DFT-r2SCAN run on cubic Ba2CdH6 (Fm-3m) (remark: without LO-TO splitting) finished: highest Γ-point phonon frequency = 1236 cm^-1
DFT-PBEsol run on monoclinic TiAg2In (P2/m) (remark: without LO-TO splitting) finished: highest Γ-point phonon frequency = 219 cm^-1